According to DFT (r2SCAN), HoFeO3 (space group Pnma) has a gain of the lowest order found, collinear or not, over the try's own of 0.0 meV per magnetic atom, a gain of a non-collinear order with the crystal held of 0.0 meV per magnetic atom, a gain of a non-collinear order over the lowest collinear one of 0.0 meV per magnetic atom, a gain of a non-coplanar order over the lowest flat or collinear one of 0.0 meV per magnetic atom and a lead of the lowest order, collinear or not, over parallel spins of 280.1 meV per magnetic atom.
At the DFT (r2SCAN) level, orthorhombic yttrium chromite shows a gain of the lowest order found, collinear or not, over the try's own of 0.0 meV per magnetic atom, a gain of a non-collinear order with the crystal held of 0.0 meV per magnetic atom, a gain of a non-collinear order over the lowest collinear one of 0.0 meV per magnetic atom, a gain of a non-coplanar order over the lowest flat or collinear one of 0.0 meV per magnetic atom, a lead of the lowest order, collinear or not, over parallel spins of 34 meV per magnetic atom and a magnetisation with spins free to turn of 0.00 T.